| Crystal | System | Method | Remark | Result |
|---|---|---|---|---|
| rutile-structured TiO2 with In-for-Ti and Cl-for-O substitutions (1 and 1, respectively, per 8-f.u. supercell) | lowest-energy configuration found, relaxed to zero stress, space group Cm, parent rutile axes with a ≤ b | DFT-LDA | not checked against measurements; the cell is polar, so this may be a frozen ferroelectric's response; undoped rutile TiO2 comes out much too soft; includes local shifts around the defects | polarization P from ionic displacements and formal charges 16.7 μC cm⁻² |
| second intermediate in the aqueous cleavage of the Si-O bond of Si(OH)2F-OSiH3 (a cluster model of SiO2) by water (helped by H2SO4) | 3 further explicit waters, etchant at 1 mol/L, its parts already together, associative path; at this point: adduct | B3LYP-D4/C-PCM | - | interatomic distance r(Si-O) for the bond to the departing group 1.773 Å |
| 5-cation-layer unsupported (110) slab of polar Pmn2_1 HfO2 | indexed with a = 3.4 Å, b = 5.1 Å, c = 3.8 Å, clean slab biaxially strained by +1.5% | LDA on r²SCAN+rVV10 geometries | not checked against measurements | surface energy (mean of both faces, relative to the equally strained crystal) 1.65 J/m^2; formation energy from unstrained monoclinic (P21/c) bulk 628.0 meV per cation; parent-crystal energy at the film's strain, referenced to the bulk monoclinic P21/c phase at zero strain 133.4 meV per cation; abs(E_vac(top face) − E_vac(bottom face)) 0.01 eV |
| gaseous AlH2(SiH3) | name: dihydrido(silyl)aluminium | ωB97M-V without VV10//ωB97X-D3(BJ) | not checked against measurements | static electronic polarizability (α_xx + α_yy + α_zz)/3 9.52 Å³ |
| (0001)-oriented β-Si3N4 with surface concentrations of 6.0 × 10¹⁴ NH2/cm² and 6.0 × 10¹⁴ NH/cm² | Si atom (in F2Si; bonded to 2 F, and to N and Si of the surface) of reacted SiF2 (turned into F2H2NSi (with NH2 from the slab, on Si)), adsorbate coverage of 0.67 per nm² | r²SCAN on r²SCAN+rVV10 geometries | other products may be lower | Si Bader charge (ground state) 2.10 e; q_Bader(Si) with the core hole (hole charge included) 2.05 e; screening electrons gained by the adsorbate with the core hole (Bader count, which overstates charge transfer) 0.82 |
| the reaction Ni(CH2CHCH2)(Cp)* → Ni(cyclo[CCHCHCHCH])(CH2CHCH2)* + H* on Al/Ni-terminated NiAl(110) | - | harmonic transition-state theory on RPBE//rev-vdW-DF2 | - | log10(k_rev/s⁻¹) at 300 °C, per site at unit coverages 2.7; reactive sticking coefficient at 300 °C (log10) -17.1 |
| O⁻ + SeOCl2⁺ ion-pair channel of gas-phase SeO2Cl2 under electron impact | - | r²SCAN-D4//ωB97X-D3(BJ) | not checked against measurements | thermodynamic threshold (T = 0 K) 11.57 eV |
| one Cl atom on free-standing pristine hexagonal bilayer SiO2 | - | rev-vdW-DF2 on r²SCAN+rVV10 geometries | barely checked against measurements | E_b (most stable site, vs. free atom, positive when bound) 0.39 eV; energy relative to ½ Cl2 (at its deepest site) 1.02 eV |